Simulation summary

an adlayer of dmap on Al-terminated θ-CuAl2(001), 1.83 nm² cell, dmap: 1-dimethylamino-2-propoxide by rev-vdW-DF2 (remark: not checked against measurements) → mean formation energy per adsorbate (0.5 per nm², against CH4(g), H2O(g), NH3(g) and H2(g)) 2.08 eV, mean formation energy per adsorbate (1.1 per nm², against CH4(g), H2O(g), NH3(g) and H2(g)) 2.15 eV, mean formation energy per adsorbate (1.6 per nm², against CH4(g), H2O(g), NH3(g) and H2(g)) 2.30 eV, mean formation energy per adsorbate (2.2 per nm², against CH4(g), H2O(g), NH3(g) and H2(g)) 2.44 eV, mean formation energy per adsorbate (2.7 per nm², against CH4(g), H2O(g), NH3(g) and H2(g)) 2.59 eV, mean formation energy per adsorbate (3.8 per nm², against CH4(g), H2O(g), NH3(g) and H2(g)) 2.98 eV
an adlayer of CH3O on Si-terminated CoSi2(111), 1.12 nm² cell by r²SCAN+rVV10//rev-vdW-DF2 (remark: not checked against measurements; the surface itself rearranges; the thin slab's top layer has slid) → mean formation energy per adsorbate (6.3 per nm², against CH4(g), H2O(g) and H2(g)) 0.00 eV, mean formation energy per adsorbate (8.1 per nm², against CH4(g), H2O(g) and H2(g)) 0.02 eV, mean formation energy per adsorbate (9.0 per nm², against CH4(g), H2O(g) and H2(g)) 0.19 eV, mean formation energy per adsorbate (9.9 per nm², against CH4(g), H2O(g) and H2(g)) 0.32 eV
Si-terminated NbSi2(10-12) with an adlayer of (CH3)3CN, periodic surface cell of 2.05 square nanometres by rev-vdW-DF2 (remark: not checked against measurements; the surface itself rearranges; may be far too high, as forms that rebuild the surface were set aside) → mean formation energy per adsorbate (4.4 per nm², against CH4(g), NH3(g) and H2(g)) 2.61 eV, mean formation energy per adsorbate (4.9 per nm², against CH4(g), NH3(g) and H2(g)) 3.13 eV
an adlayer of CN on Ru(0001), 1.02 nm² cell by r²SCAN+rVV10//rev-vdW-DF2 → mean formation energy per adsorbate (8.8 per nm², against CH4(g), NH3(g) and H2(g)) 2.50 eV, mean formation energy per adsorbate (9.8 per nm², against CH4(g), NH3(g) and H2(g)) 2.69 eV, mean formation energy per adsorbate (13.8 per nm², against CH4(g), NH3(g) and H2(g)) 3.48 eV
an adlayer of NH2 on Al-terminated γ-TiAl(110), 1.37 nm² cell by optB88-vdW//rev-vdW-DF2 (remark: not checked against measurements) → mean formation energy per adsorbate (0.7 per nm², against NH3(g) and H2(g)) -1.07 eV, mean formation energy per adsorbate (2.9 per nm², against NH3(g) and H2(g)) -0.97 eV, mean formation energy per adsorbate (4.4 per nm², against NH3(g) and H2(g)) -0.93 eV, mean formation energy per adsorbate (10.2 per nm², against NH3(g) and H2(g)) -0.77 eV
an adlayer of atomic Cl on Al/Co-terminated CoAl(110), 0.91 nm² cell by rev-vdW-DF2 (remark: not checked against measurements; the surface itself rearranges; at best metastable in rev-vdW-DF2; lies above a mixture of thinner and denser layers in rev-vdW-DF2) → mean formation energy per adsorbate (12.1 per nm², against Cl2(g)) -1.55 eV
overlayer of fluorine adatoms on the ZrSi2(021) slab terminated by Si (bulk axes c < a < b), periodic surface cell of 0.92 square nanometres by RPBE//rev-vdW-DF2 (remark: not checked against measurements; the surface itself rearranges; lies above a mixture of thinner and denser layers in rev-vdW-DF2) → mean formation energy per adsorbate (8.7 per nm², against F2(g)) -3.73 eV
Mo/N-terminated (001) surface of β-phase Mo2N with a layer of adsorbed O atoms, periodic surface cell of 1.08 square nanometres by rev-vdW-DF2 (remark: not checked against measurements) → mean formation energy per adsorbate (14.8 per nm², against O2(g)) -2.78 eV, mean formation energy per adsorbate (16.7 per nm², against O2(g)) -2.72 eV
ε-TaN(10-11) slab with a layer of C adatoms on its N-terminated surface, periodic surface cell of 1.12 square nanometres by optB88-vdW//rev-vdW-DF2 (remark: not checked against measurements; lies above a mixture of thinner and denser layers in rev-vdW-DF2) → mean formation energy per adsorbate (4.5 per nm², against CH4(g) and H2(g)) 2.23 eV, mean formation energy per adsorbate (5.4 per nm², against CH4(g) and H2(g)) 2.38 eV
an adlayer of CH on Mo(110), 1.12 nm² cell by r²SCAN+rVV10//rev-vdW-DF2 (remark: at best metastable in rev-vdW-DF2; lies above a mixture of thinner and denser layers in rev-vdW-DF2) → mean formation energy per adsorbate (12.5 per nm², against CH4(g) and H2(g)) 1.06 eV
layer of Ni adatoms on the Si-terminated (111) surface of NiSi2, periodic surface cell of 1.15 square nanometres by rev-vdW-DF2 (remark: not checked against measurements; the surface itself rearranges) → mean formation energy per adsorbate (13.0 per nm², against Ni(s)) -0.29 eV, mean formation energy per adsorbate (15.6 per nm², against Ni(s)) -0.30 eV, mean formation energy per adsorbate (16.5 per nm², against Ni(s)) -0.25 eV, mean formation energy per adsorbate (18.2 per nm², against Ni(s)) -0.17 eV
Cl adatom overlayer on Ni/Si-terminated NiSi(111), periodic surface cell of 1.16 square nanometres by RPBE//rev-vdW-DF2 (remark: not checked against measurements) → mean formation energy per adsorbate (0.9 per nm², against Cl2(g)) -2.15 eV, mean formation energy per adsorbate (3.5 per nm², against Cl2(g)) -1.98 eV, mean formation energy per adsorbate (5.2 per nm², against Cl2(g)) -1.82 eV, mean formation energy per adsorbate (6.9 per nm², against Cl2(g)) -1.64 eV, mean formation energy per adsorbate (8.6 per nm², against Cl2(g)) -1.44 eV, mean formation energy per adsorbate (10.4 per nm², against Cl2(g)) -1.25 eV
layer of adsorbed OH on Si-terminated hexagonal MoSi2(10-11), periodic surface cell of 1.07 square nanometres by RPBE//rev-vdW-DF2 (remark: not checked against measurements; lies above a mixture of thinner and denser layers in rev-vdW-DF2) → mean formation energy per adsorbate (5.6 per nm², against H2O(g) and H2(g)) -0.62 eV
SiH3(ads) on Pt(111), periodic surface cell of 1.29 square nanometres by optB88-vdW//rev-vdW-DF2 → mean formation energy per adsorbate (0.8 per nm², against SiH4(g) and H2(g)) -1.26 eV, mean formation energy per adsorbate (1.6 per nm², against SiH4(g) and H2(g)) -1.28 eV, mean formation energy per adsorbate (2.3 per nm², against SiH4(g) and H2(g)) -1.28 eV, mean formation energy per adsorbate (3.1 per nm², against SiH4(g) and H2(g)) -1.29 eV
Si-terminated TaSi2(10-12) with an adlayer of N(CH3)2, periodic surface cell of 1.53 square nanometres by RPBE//rev-vdW-DF2 (remark: not checked against measurements; the surface itself rearranges) → mean formation energy per adsorbate (4.6 per nm², against CH4(g), NH3(g) and H2(g)) 2.39 eV, mean formation energy per adsorbate (5.2 per nm², against CH4(g), NH3(g) and H2(g)) 2.65 eV, mean formation energy per adsorbate (5.9 per nm², against CH4(g), NH3(g) and H2(g)) 2.94 eV
P-adsorbed RhSi(011) (MnP-type, Si-terminated, axes b < a < c), periodic surface cell of 1.58 square nanometres by rev-vdW-DF2 (remark: not checked against measurements) → mean formation energy per adsorbate (0.6 per nm², against PH3(g) and H2(g)) -0.87 eV, mean formation energy per adsorbate (2.5 per nm², against PH3(g) and H2(g)) -0.90 eV, mean formation energy per adsorbate (7.6 per nm², against PH3(g) and H2(g)) -0.73 eV, mean formation energy per adsorbate (10.1 per nm², against PH3(g) and H2(g)) -0.73 eV, mean formation energy per adsorbate (12.6 per nm², against PH3(g) and H2(g)) -0.66 eV, mean formation energy per adsorbate (13.9 per nm², against PH3(g) and H2(g)) -0.62 eV
adlayer of Cp on Al/Rh-terminated RhAl(110), periodic surface cell of 1.77 square nanometres by rev-vdW-DF2 (remark: not checked against measurements) → mean formation energy per adsorbate (4.0 per nm², against CH4(g) and H2(g)) 5.26 eV
adlayer of MeCp on Al/Sc-terminated Al3Sc(111), periodic surface cell of 2.03 square nanometres by r²SCAN+rVV10//rev-vdW-DF2 (remark: not checked against measurements; the surface itself rearranges) → mean formation energy per adsorbate (2.5 per nm², against CH4(g) and H2(g)) 5.95 eV, mean formation energy per adsorbate (3.0 per nm², against CH4(g) and H2(g)) 6.08 eV, mean formation energy per adsorbate (3.4 per nm², against CH4(g) and H2(g)) 6.27 eV, mean formation energy per adsorbate (3.9 per nm², against CH4(g) and H2(g)) 6.63 eV
atomic hydrogen on the Ru/Si-terminated (110) face of CsCl-structured RuSi, periodic surface cell of 0.97 square nanometres by optB88-vdW//rev-vdW-DF2 (remark: not checked against measurements; the surface itself rearranges) → mean formation energy per adsorbate (20.6 per nm², against H2(g)) -0.01 eV, mean formation energy per adsorbate (23.7 per nm², against H2(g)) 0.04 eV
an adlayer of dmap on Cu(111), 0.9 nm² cell, dmap: 1-dimethylamino-2-propoxide by RPBE//rev-vdW-DF2 (remark: not checked against measurements) → mean formation energy per adsorbate (1.1 per nm², against CH4(g), H2O(g), NH3(g) and H2(g)) 6.39 eV, mean formation energy per adsorbate (2.2 per nm², against CH4(g), H2O(g), NH3(g) and H2(g)) 6.51 eV, mean formation energy per adsorbate (3.3 per nm², against CH4(g), H2O(g), NH3(g) and H2(g)) 6.84 eV, mean formation energy per adsorbate (4.4 per nm², against CH4(g), H2O(g), NH3(g) and H2(g)) 7.08 eV
SiF(ads) on Ir(111), periodic surface cell of 1.03 square nanometres by r²SCAN+rVV10//rev-vdW-DF2 (remark: at best metastable in rev-vdW-DF2; lies above a mixture of thinner and denser layers in rev-vdW-DF2) → mean formation energy per adsorbate (13.6 per nm², against HF(g), SiH4(g) and H2(g)) -2.26 eV
C2H5(ads) on W(110), periodic surface cell of 1.14 square nanometres by r²SCAN+rVV10//rev-vdW-DF2 → mean formation energy per adsorbate (8.8 per nm², against CH4(g) and H2(g)) 1.32 eV
surface-bound NH layer on (010)-oriented ScSi with scandium–silicon termination (unit cell with c < a < b), periodic surface cell of 1.16 square nanometres by RPBE//rev-vdW-DF2 (remark: not checked against measurements; the surface itself rearranges) → mean formation energy per adsorbate (8.6 per nm², against NH3(g) and H2(g)) -0.12 eV, mean formation energy per adsorbate (10.3 per nm², against NH3(g) and H2(g)) -0.13 eV
adlayer of atomic Ni on Ni-terminated δ-Ni2Si(100) (axes b < a < c), periodic surface cell of 1.05 square nanometres by r²SCAN+rVV10//rev-vdW-DF2 (remark: not checked against measurements; may include the slab's own magnetism) → mean formation energy per adsorbate (1.0 per nm², against Ni(s)) 0.17 eV, mean formation energy per adsorbate (22.9 per nm², against Ni(s)) 0.20 eV